LaIn2 in P6/mmm was studied in DFT (PBEsol), where its enthalpy of formation equals -0.55 eV atom⁻¹.
YPd in Cmcm was studied in optB88-vdW, where its enthalpy of formation equals -0.99 eV atom⁻¹. Experimentally, YPd (phase not stated) has a formation enthalpy of -190 kJ/mol (298 K, high temperature calorimetry).
Within PET-MAD-S 1.6 (machine-learned potential), Zr3W3Ir2 in Pmm2 is found to have an enthalpy of formation of -0.24 eV atom⁻¹.
Within MS2, Cu2BiScSe4 in I-42m is found to have an enthalpy of formation of -0.52 eV atom⁻¹.